Relaxed structures from a DFT study of Ga on Si's site next to a vacancy of C in SiC (P63mc); 4H polytype, on the C site with 4 Si at 1.89 Å and the Si site with 4 C at 1.89 to 1.90 Å

They can include metastable forms, forms that only their symmetry keeps from distorting, and reference structures, such as a clean host or a free molecule. Many lattices were held, and may come from another functional. Learned potentials proposed many of the starting structures, and made any amorphous part.

A supercell with the defect (79 C, 1 Ga and 79 Si atoms, charge +1), relaxed in r2SCAN:
159
Lattice="-6.1558 10.6622 0 7.6948 -2.6655 -10.0772 -12.3116 -5.3311 0" pbc="T T T"
Si -4.616 -2.666 -10.076
Si -1.535 -2.664 -10.076
Si -6.17 -0.003 -10.074
Si -7.704 2.655 -10.074
Si -1.543 2.661 -10.063
Si -3.084 5.329 -10.063
Si 3.07 5.326 -10.076
Si -4.612 2.667 -10.046
C -6.155 -5.33 -8.189
C -3.076 -5.332 -8.188
C -7.695 -2.664 -8.187
C -4.616 -2.663 -8.187
C -1.539 -2.665 -8.19
C 1.539 -2.665 -8.187
C 4.616 -2.666 -8.187
C -9.235 0 -8.188
C -6.158 0.002 -8.193
C -3.078 0.005 -8.195
C 0 0.001 -8.188
C 3.078 0.001 -8.187
C -10.774 2.665 -8.188
C -7.694 2.663 -8.193
C -4.628 2.66 -8.171
C -1.534 2.663 -8.175
C 1.538 2.665 -8.189
C -6.153 5.33 -8.195
C -3.078 5.338 -8.174
C -0.002 5.33 -8.19
Si -4.613 -6.222 -7.576
Si -3.075 -3.552 -7.557
Si 0 -3.553 -7.558
Si -6.156 -3.549 -7.577
Si -7.697 -0.886 -7.559
Si -4.617 -0.88 -7.564
Si -1.539 -0.887 -7.559
Si 1.535 -0.889 -7.559
Si 4.613 -0.891 -7.579
Si -9.234 1.776 -7.559
Si -3.077 1.779 -7.552
Si 0 1.776 -7.552
Si 3.074 1.779 -7.562
Si -7.688 4.439 -7.564
Si -4.616 4.443 -7.552
Si -1.54 4.442 -7.554
Si 1.536 4.442 -7.559
Si -3.081 7.11 -7.553
Si -0.002 7.104 -7.562
Si -6.16 1.775 -7.548
C -7.699 -6.221 -5.653
C -9.235 -3.553 -5.664
C -3.079 -3.554 -5.665
C -6.156 -3.547 -5.655
C -10.773 -0.888 -5.663
C -7.694 -0.888 -5.663
C -4.618 -0.876 -5.68
C -1.54 -0.888 -5.664
C 1.539 -0.888 -5.662
C -12.312 1.776 -5.664
C -9.234 1.779 -5.663
C -6.159 1.777 -5.66
C -3.078 1.779 -5.66
C 0.001 1.777 -5.658
C -10.767 4.441 -5.654
C -7.686 4.437 -5.68
C -4.616 4.444 -5.66
C -1.539 4.444 -5.659
C -6.156 7.108 -5.664
C -3.078 7.113 -5.657
Si -6.155 -5.33 -5.181
Si -7.703 -2.659 -5.047
Si -1.539 -2.665 -5.039
Si -4.605 -2.643 -5.044
Si -9.234 0.001 -5.043
Si -6.153 0.005 -5.037
Si -3.078 0.003 -5.041
Si -0.003 0.001 -5.04
Si 3.067 0.007 -5.047
Si -10.773 2.656 -5.047
Si -7.691 2.667 -5.037
Si -4.616 2.666 -5.038
Si -1.539 2.667 -5.038
Si 1.535 2.667 -5.04
Si -9.208 5.332 -5.044
Si -6.153 5.33 -5.04
Si -3.077 5.332 -5.039
Si 0 5.327 -5.041
Si -4.62 7.997 -5.038
Si -1.538 7.985 -5.046
C -9.224 -5.339 -3.157
C -7.679 -2.671 -3.156
C -4.638 -2.582 -3.196
C -12.31 0.002 -3.15
C -9.23 0.001 -3.152
C -6.162 0.012 -3.151
C -3.074 0.007 -3.152
C 0.003 -0.004 -3.15
C -13.852 2.679 -3.155
C -10.77 2.68 -3.159
C -7.688 2.654 -3.15
C -4.613 2.668 -3.15
C -9.173 5.272 -3.195
C -6.148 5.329 -3.151
C -7.701 7.992 -3.151
C -10.771 -2.667 -3.15
C -1.536 2.668 -3.149
C -3.074 5.337 -3.149
C -4.62 7.996 -3.15
Si -10.782 -4.439 -2.514
Si -7.76 -4.407 -2.488
Si -12.313 -1.779 -2.518
Si -9.243 -1.776 -2.511
Si -6.144 -1.755 -2.521
Si -3.084 -1.773 -2.525
Si -13.848 0.878 -2.513
Si -10.775 0.878 -2.513
Si -7.688 0.892 -2.517
Si -4.615 0.892 -2.521
Si -1.538 0.89 -2.52
Si -15.402 3.547 -2.513
Si -12.314 3.477 -2.487
Si -9.209 3.552 -2.521
Si -6.152 3.552 -2.52
Si -3.076 3.554 -2.519
Ga -10.739 6.239 -2.499
Si -7.693 6.21 -2.524
Si -4.616 6.217 -2.518
Si -6.163 8.88 -2.517
C -10.772 -4.445 -0.625
C -12.309 -1.777 -0.624
C -9.232 -1.779 -0.624
C -6.153 -1.775 -0.627
C -13.85 0.889 -0.624
C -10.772 0.89 -0.624
C -7.693 0.888 -0.623
C -4.616 0.889 -0.624
C -1.539 0.887 -0.624
C -15.395 3.551 -0.626
C -12.315 3.561 -0.626
C -9.23 3.554 -0.628
C -6.155 3.553 -0.624
C -3.077 3.554 -0.623
C -13.845 6.211 -0.625
C -7.702 6.215 -0.627
C -4.619 6.218 -0.623
C -9.24 8.88 -0.626
C -6.16 8.882 -0.623
C -10.791 6.209 -0.527
Si -10.772 -2.667 0
Si -7.686 -2.654 0
Si -6.154 0.001 0
Si -3.081 -0.005 -0.005
Si -0.004 -0.005 -0.003
Si -10.757 2.667 0
Si -7.692 2.665 0.001
Si -4.618 2.665 -0.003
Si -1.539 2.664 -0.008
Si -6.162 5.33 -0.002
Si -3.082 5.33 -0.002
Si -7.702 7.992 -0.004
